First-principles data

C22H24S2 (P-1, no. 2), under 1.5 GPa pressure
functional: r²SCAN+D4
remark: doubtful
CBM effective mass: 4.39 m₀

C14H12F12I2N2 (P-1, no. 2)
functional: SCAN+rVV10
remark: doubtful
CBM effective mass: 6.67 m₀